Calculated properties

vdW-DF-C09 predicts that MgS in R3m has a lowest optical phonon at the zone centre (negative if imaginary) of 62.54 cm⁻¹.